First-principles data

Task: estimate the r2SCAN+rVV10 result for the reaction SiMe2(NMe2)2 → SiMe2(NMe2)* + NMe2* (SiMe2(NMe2)2 = bis(dimethylamino)dimethylsilane) on clean (0001) surface of ruthenium (1.01 nm² periodic slab model).
Answer: q_B(reacting Ru, TS) from Bader charge analysis -0.14 e, q_B(reacting Si, TS) from Bader charge analysis 2.49 e and q_B(reacting N, TS) from Bader charge analysis -1.22 e